DFT results

When BaPbNb2O6 [P4/mmm] (P4/mmm order with 33% unlike pairs) is calculated with PBEsol, the DOS within ~0.4 eV of E<sub>F</sub> is 0.285 states/eV per atom and the E − E(Fm-3m ordering) is 3.602 meV/atom.
When Co1 Ir1 Ni1 Pd1 Si8 [R3m] is calculated with PBE, the DOS within ~0.4 eV of E<sub>F</sub> is 0.234 states/eV per atom.
When P6 Ta5 [P6<sub>3</sub>/mcm] is calculated with PBE, the DOS within ~0.4 eV of E<sub>F</sub> is 0.419 states/eV per atom.
We ran PBEsol on Ge3 Mo5 [I4/mcm] and found that its DOS within ~0.4 eV of E<sub>F</sub> is 0.655 states/eV per atom.
We ran PBEsol on Fe1 Mo1 Ni2 [Pmmm] (ε<sub>biax</sub> = +1% in the (001) plane) and found that its DOS within ~0.4 eV of E<sub>F</sub> is 0.993 states/eV per atom, its max. atomic spin moment m<sub>s</sub> is 2.266 μB, its strain energy is 3.184 meV/atom and its average in-plane normal stress (+ tensile, − compressive) is 4.575 GPa.
When Mo3 Se4 Te4 V1 [Cm] (under uniaxial strain of +1% in the [100] direction) is calculated with vdW-DF-C09, the DOS within ~0.4 eV of E<sub>F</sub> is 0.465 states/eV per atom.
When MnBi (manganese bismuthide) [P6<sub>3</sub>/mmc] (antiferromagnetic order between adjacent (0001) planes) is calculated with PBE, the DOS within ~0.4 eV of E<sub>F</sub> is 0.855 states/eV per atom, the max. atomic spin moment m<sub>s</sub> is 3.527 μB and the total energy relative to the ferromagnetically initialized calculation is 153.6 meV per Mn atom. In experiments on MnBi (NiAs type, P63/mmc), the ordered moment is 3.8 μB (powder, for Mn, 293 K, magnetic form factor extrapolated to zero scattering vector, neutron diffraction).
We ran r2SCAN on Mn2SSe [R-3m] (spins ferromagnetic) and found that its DOS within ~0.4 eV of E<sub>F</sub> is 0.229 states/eV per atom, its spin polarisation in the vicinity of the Fermi level is 17.19 % and its max. atomic spin moment m<sub>s</sub> is 4.366 μB.
We ran RPBE on Al3 B4 N6 P1 [Imm2] (ε<sub>biax</sub> = +3% in the (100) plane) and found that its DOS within ~0.4 eV of E<sub>F</sub> is 0.082 states/eV per atom.
When As1 N1 O2 Sr1 [I4/mcm] (at the lattice parameters of SrSbNO<sub>2</sub>) is calculated with LDA (remark: doubtful), the DOS within ~0.4 eV of E<sub>F</sub> is 0.457 states/eV per atom.
We ran LDA on MnSe<sub>2</sub> (manganese diselenide) [Pa-3] and found that its DOS within ~0.4 eV of E<sub>F</sub> is 0.831 states/eV per atom, its spin polarisation in the vicinity of the Fermi level is -85.43 % and its max. atomic spin moment m<sub>s</sub> is 1.086 μB. Experiment gives MnSe2 (pyrite, Pa-3) an ordered moment of 5 μB (for Mn).
When Mn1 Ni6 S8 [Fm-3m] is calculated with r2SCAN, the DOS within ~0.4 eV of E<sub>F</sub> is 0.582 states/eV per atom, the spin polarisation in the vicinity of the Fermi level is -4.82 % and the max. atomic spin moment m<sub>s</sub> is 2.969 μB.
We ran LDA on Co2 Ni1 Ru1 Si8 [P4/mmm] and found that its DOS within ~0.4 eV of E<sub>F</sub> is 0.359 states/eV per atom.
We ran PBEsol on Co6 P4 Zn1 [P-6m2] and found that its DOS within ~0.4 eV of E<sub>F</sub> is 0.564 states/eV per atom.
We ran optB88-vdW on ordered TaMoSe<sub>0.5</sub>Te<sub>3.5</sub> [Pm] ((001) biaxial strain, ε<sub>∥</sub> = +2.25%, ε<sub>⊥</sub> = 0) and found that its DOS within ~0.4 eV of E<sub>F</sub> is 0.497 states/eV per atom.
We ran r2SCAN on Cu1 Hf4 Li1 S8 [F-43m] and found that its DOS within ~0.4 eV of E<sub>F</sub> is 0.348 states/eV per atom.